Simulation summary

formula  space group  method  magnetocrystalline anisotropy constant [MJ/m³]  magneto-crystalline anisotropy energy E$_{MCA}$ [meV per magnetic atom]  spin magnetization μ₀M [T]
Sc$_3$VNi$_{12}$  P4/mmm, #123  r2SCAN + spin-orbit coupling  0.031  0.0074  0.06